scandium niobium nitride ScNb₃N₃ (Pm3̄m), spin-orbit: if heavy by r²SCAN with the coupling to phonons => γ (r2SCAN, with SOC correction if any) 7.91 mJ/(mol K²)